r2SCAN+D3(BJ) gives Bi2In2Te5 (space group P-3m1) a calculated density of 7.302 g cm⁻³, an average nearest-neighbour interatomic distance of 3.076 Å, an a of 4.392 Å, a c-axis length of 17.50 Å and an average distance from the Te site to the atoms in its nearest-neighbour shell of 3.130 Å. r2SCAN+rVV10 predicts that WHfS2Se2 (space group C2/m) has a calculated density of 7.597 g cm⁻³, an average nearest-neighbour interatomic distance of 2.494 Å, an a of 13.58 Å, a unit-cell edge length b of 3.475 Å, a c-axis length of 6.018 Å and a conventional unit-cell parameter β of 115.9 °. DFT-r2SCAN gives In7P4Sb3 (space group R3m) a calculated density of 5.173 g cm⁻³, an average nearest-neighbour interatomic distance of 2.627 Å, an a of 4.371 Å, a c-axis length of 75.25 Å and an In-site bond length averaged over the 4 nearest neighbours of 2.684 Å. DFT-r2SCAN gives ordered ZrTe0.75Se0.25 (space group I4mm) a calculated density of 6.740 g cm⁻³, an average nearest-neighbour interatomic distance of 2.864 Å, an a of 5.301 Å, a c-axis length of 14.49 Å, a mean nearest-neighbour (NN) distance of selenium for a coordination number of 6 of 2.963 Å and a mean nearest-neighbour (NN) distance of tellurium for a coordination number of 6 of 3.099 Å. DFT-PBEsol gives In2V6N (space group Fm-3m) a calculated density of 7.530 g cm⁻³, an average nearest-neighbour interatomic distance of 2.200 Å, an a of 7.854 Å and an average distance from the V site to the atoms in its nearest-neighbour shell of 2.035 Å. DFT-r2SCAN gives CuHg2AlSe2S2 (space group Fmm2) a calculated density of 6.291 g cm⁻³, an average nearest-neighbour interatomic distance of 2.394 Å, an a of 7.963 Å, a unit-cell edge length b of 8.108 Å, a c-axis length of 11.67 Å and a mean nearest-neighbour (NN) distance of sulfur for a coordination number of 4 of 2.440 Å. DFT-r2SCAN gives PbZnAg2S2Te2 (space group Fmm2) a calculated density of 6.062 g cm⁻³, an average nearest-neighbour interatomic distance of 2.495 Å, an a of 7.759 Å, a unit-cell edge length b of 8.630 Å, a c-axis length of 13.21 Å and a Pb-site bond length averaged over the 4 nearest neighbours of 2.898 Å. DFT-r2SCAN gives ordered In0.75Ga0.25Bi (space group P-4m2) a calculated density of 7.032 g cm⁻³, an average nearest-neighbour interatomic distance of 2.868 Å, an a of 4.706 Å, a c-axis length of 13.33 Å and a Bi-site bond length averaged over the 4 nearest neighbours of 2.884 Å. DFT-r2SCAN predicts that Al2PtRu3Ti2 (space group I-4m2) has a calculated density of 9.614 g cm⁻³, an average nearest-neighbour interatomic distance of 2.612 Å, an a of 4.277 Å, a c-axis length of 12.24 Å and a Pt-site bond length averaged over the 8 nearest neighbours of 2.657 Å. DFT-r2SCAN gives Be3Hg5S6Se2 (space group P3m1) a calculated density of 6.488 g cm⁻³, an average nearest-neighbour interatomic distance of 2.335 Å, an a of 3.896 Å, a c-axis length of 26.87 Å and a Be-site bond length averaged over the 4 nearest neighbours of 2.283 Å. DFT-r2SCAN predicts that Ru3Al5 (space group P4mm) has a calculated density of 6.208 g cm⁻³, an average nearest-neighbour interatomic distance of 2.643 Å, an a of 2.859 Å, a c-axis length of 14.34 Å and a Ru-site bond length averaged over the 12 nearest neighbours of 2.680 Å. DFT-r2SCAN gives Sc3LaS4 (space group Pm-3m) (-1.5% isotropic strain within the (001) plane) a calculated density of 4.249 g cm⁻³, an average nearest-neighbour interatomic distance of 2.681 Å, a shortest S–X distance (X in the first shell) of 2.681 Å, a maximum distance from S to its first-shell neighbors of 2.732 Å and a strain perpendicular to the (001) plane of 0.393 %.